{"formula": "free-standing 2H-WTe2 monolayer with an Te interstitial inside the layer", "xc": "r2SCAN+rVV10+SOC", "remark": "the same atoms are lower as another defect; such values missed their lab check", "trap level E_t − E_v (+/0) [eV]": 0.08, "trap depth E_c − E_t (0/−) [eV]": -0.02}
{"formula": "Al4Sb3As", "sg": "P-43m", "case": "H in an interstitial position, ordered alloy, chemical potentials referenced to the elemental phases", "xc": "rev-vdW-DF2 with HSE06 band edges", "remark": "a lower state may be missing; not checked against measurements", "formation energy for E_F in the middle of the band gap [eV]": 0.99, "most stable charge state with the Fermi level at midgap [e]": -1}
{"formula": "cubic diamond (C)", "case": "substitutional Ge complexed with substitutional Mg, M_tot = 1 μ_B at q = -1, M_tot = 0 μ_B at q = -2", "xc": "HSE06", "remark": "it has rearranged away from the named sites; the pair isn't bound at some charges; such values missed their lab check", "PL band width W(0 K) for hole capture by the -2 state [eV]": 0.33}
{"formula": "vacancy of Pt beside an adatom of H in free-standing monolayer 1T-PtSe2", "xc": "HSE06", "remark": "depends on the cell's size; the same atoms are lower as another defect; such values missed their lab check", "acceptor ionization energy (0/−) [eV]": 1.41, "trap depth E_c − E_t (0/−) [eV]": 0.57, "CTL (0/-1) w.r.t. vacuum [eV]": -4.72}
{"formula": "bare TiO2 anatase (101) surface", "case": "Mo atom (bonded to 6 F, and to O of the surface) of intact adsorbed MoF6, coverage 0.86 × 10¹⁴ cm⁻²", "xc": "r2SCAN ΔSCF on r2SCAN+rVV10 geometries", "remark": "its lab check passed, but had no case like this; its calibration, in a metal, may not carry over; at best metastable, as a reacted form is lower; less sure, as electrons probably drifted into a level that the hole pulls down; functionals disagree widely; less sure for a transition metal in a compound", "E_B(Mo 3d5/2) (adsorbate-free surface E_vac = 0, calibrated to one experimental line) [eV]": 240.42}
{"formula": "non-crystalline SiO2 on top of a single MoS2 monolayer", "case": "O atom (bonded to 2 Si at 1.62 to 1.65 Å with an angle of 119°; 2.7 Å from the defect's centre; 6.0 Å into the amorphous SiO2 from the other interface) at an O vacancy (charge 0; 7.6 Å into the amorphous SiO2 from the interface) in a stack", "xc": "r2SCAN ΔSCF on HSE06+D3(BJ) geometries", "remark": "atoms' shifts narrowly missed their lab check; one small model of the interface", "O 1s BE shift vs. the same atom without the defect [eV]": -0.37}
{"formula": "α-cristobalite SiO2(101) with 4.9 single silanols per nm²", "case": "band of the rock of CH3 bonded to N (mixed with the antisymmetric N-C stretch of CH3 bonded to N; the 4th highest in wavenumber of 4 such; one mode per cell) at the reacting site after the step O-SiMe3* + SiH(NMe2)3 → O-SiH(NMe2)2* + SiMe3(NMe2) (earlier: SiMe3(NMe2) binds at O-H and loses NMe2 as HNMe2), 1.6 nm² cell", "xc": "r2SCAN+rVV10", "remark": "the product may have lower forms", "assigned motion's contribution to the vibrational band [%]": 66}
{"formula": "a free-standing (011) film of 8 cation layers cut from polar orthorhombic (Pca21) HfO2", "case": "polar axis c, with 1 H2O taken up on each face per 37 Å² cell", "xc": "r2SCAN+rVV10", "remark": "not checked against measurements; includes the effect of the field from its faces' net charge; it may have no barrier to the lower form; only metastable", "relative energy (vs. this slab's lowest-energy structure found) [meV per cation]": 31}
{"formula": "Zn-doped InAlP2 (P-4m2, 1.4×10²¹ cm⁻³, 12.5% of Al sites substituted)", "case": "atomically ordered alloy, neutral dopants on a regular lattice, r2SCAN cell of the dopant-free crystal, SOC off", "xc": "HSE06 on r2SCAN geometries", "remark": "this method missed its lab check", "m*_opt (holes) [mₑ]": 0.643, "ω_p (unscreened) [eV]": 1.71}
{"formula": "Si dangling bond backed by three C near the nitrided SiO2/4H-SiC interface on the polar faces", "case": "0.7 Å into the 4H-SiC from interface 1, the Si face, (0001), of 4H-SiC against nitrided SiO2, total charge 0, reaction: Si-H + HF → Si-F + H2", "xc": "RPBE", "remark": "one path at one site in one model; the products have a lower arrangement; not checked against measurements", "E_TS − E_FS [eV]": 2.54, "reaction energy [eV]": -0.90}
{"formula": "clean (110)-oriented In0.5Ga0.5As surface", "case": "surface Ga atom (bonded to 3 As, and to O of the adsorbate; 0.6 Å below the adsorbate-free surface's top heavy atom) beside intact adsorbed HCOOH, coverage 0.69 × 10¹⁴ cm⁻²", "xc": "HSE06 ΔSCF on r2SCAN+rVV10 geometries", "remark": "its lab check passed, but had no case like this; the alloy is an ordered stand-in; its calibration, in a metal, may not carry over", "E_B(Ga 2p3/2) (adsorbate-free surface E_vac = 0, calibrated to one experimental line) [eV]": 1121.98}
{"formula": "Si", "case": "substitutional S complexed with substitutional S, charge +1, spin 1/2, about D3d symmetry, nucleus: S with 3 Si at 2.29 to 2.30 Å, part of the defect, 2.29 Å from the atom with the most spin, mean of 2 alike", "xc": "PBEsol on HSE06 geometries", "remark": "probably depends on the cell's size; sensitive to the k-mesh; the isotropic part lacks core polarization", "isotropic component of the sulfur-33 hyperfine interaction [MHz]": 86.4, "³³S axial hyperfine coupling constant b (where A∥ = a + 2b) [MHz]": 0.40}